First-principles data

| formula | space group | case | method | result |
|---|---|---|---|---|
| CaCu5-type LaNi5 | - | - | GGA-PBE | D(E) averaged from about 0.4 eV below to about 0.4 eV above EF 1.109 states/eV per atom; near-EF spin polarization -33.98 %; max. atomic spin moment ms 0.379 Bohr magnetons |
| rhombohedral Sb | R-3m | neutral Sb vacancy, 32-atom cell | PBE+D3(BJ) | D(E) averaged from about 0.4 eV below to about 0.4 eV above EF 0.347 states/eV per atom |